Calculated properties

InCd2PS2 (space group Imm2), temperature: 300 by Boltzmann equation in PET-MAD, on a structure that the potential relaxed and DFT didn't → share of the lattice thermal conductivity that is tunnelling between modes at 300 K by the Boltzmann equation in a learned potential 1.00 %, share of the heat-carrying phonons' scattering that is by four-phonon collisions at 300 K by the Boltzmann equation in a learned potential 25.0 %, free path beyond which half of the heat is carried at 300 K by the Boltzmann equation in a learned potential 207.5 nm, lattice thermal conductivity along a at 300 K by the Boltzmann equation in a learned potential 13.90 W/(m K), lattice thermal conductivity along b at 300 K by the Boltzmann equation in a learned potential 12.00 W/(m K), lattice thermal conductivity along c at 300 K by the Boltzmann equation in a learned potential 12.49 W/(m K)
Y4BaSi3O13 (space group P6_3) by r²SCAN (remark: or more) → hole mass in the heaviest direction 50 mₑ
PdHgAs (space group I4/mmm), (211) surface by GGA-PBEsol → surface energy 0.8 J/m²
Si3BC3P (space group R3m), temperature: 300, grain: 20 by r2SCAN+rVV10 → lattice thermal conductivity in its best direction at 300 K by the Boltzmann equation in r2SCAN 406.56 W/(m K), mean lattice thermal conductivity with one isotope of each element at 300 K by the Boltzmann equation in r2SCAN 429.74 W/(m K), share of the heat-carrying phonons' scattering that is by four-phonon collisions at 300 K by the Boltzmann equation in r2SCAN 1.4 %, free path beyond which half of the heat is carried at 300 K by the Boltzmann equation in r2SCAN 538.9 nm, lattice thermal conductivity along a at 300 K by the Boltzmann equation in r2SCAN 406.56 W/(m K), lattice thermal conductivity along b at 300 K by the Boltzmann equation in r2SCAN 406.56 W/(m K)
K3SbS3 (space group P2_13) by r2SCAN+rVV10 → density 2.69 g/cm³, energy above competing phases -107 meV/atom, cohesive energy 3.29 eV/atom
AlGa3La2N6 (1 -1 0) surface (space group P1) by r²SCAN → surface energy 1.3 J/m²
Ba2TiTa2O12B2 (space group R-3) by r2SCANh → net moment 0.0 μB per atom
GaCa4Se3 (1 1 1) surface (space group Cmcm) by r²SCAN → surface energy 0.5 J/m²
chalcopyrite GaAlAs2 (space group I-42d) by HSE → computed band gap 2.1 eV
BC2N (space group R3m), temperature: 300, grain: 20 by HSE → lattice thermal conductivity along c at 300 K by the Boltzmann equation in HSE06 1037.01 W/(m K)
CrTaO4 (space group P2/m) by r2SCAN+U (remark: the magnetic order is undecided) → net moment 0.2 μB per atom
La3SrKTe10 (1 1 2) surface (space group I4mm) by r2SCAN+rVV10 → surface energy 0.5 J/m²
PtRb6Ge2O2S6 (space group P-1) by rev-vdW-DF2 → volume 26 Å³ per atom
MoBeO4 (space group F-43m) by GGA-PBEsol → shear modulus 27 GPa, Young's modulus 74 GPa
W7MoTe16 (space group Pm) by HSE → density 8.23 g/cm³, energy above competing phases 0 meV/atom
SiS2 (space group P4_2/nmc), bands: hse06, direction: fastest, kelvin: 300, field: 20, length: 50 by ensemble Monte Carlo (on r2SCAN's valleys corrected by HSE06) → mean velocity of electrons over their first 50 nm at 20 kV/cm 0.44 10⁷ cm/s, electron mobility along the field by Monte Carlo 280 cm²/(V s)